vdW-DF predicts that VW2S6 [Cm] (remark: doubtful: it includes the strain energy of another functional's geometry) has a formation enthalpy of -0.9 eV atom⁻¹.
SevenNet-l3i5 (machine-learned potential) predicts that monoclinic AsSbSeTe2 [C2] (remark: doubtful: it relaxed to a cell whose proportions differ from the given one's by over 8%) has a formation enthalpy of -0.1 eV atom⁻¹.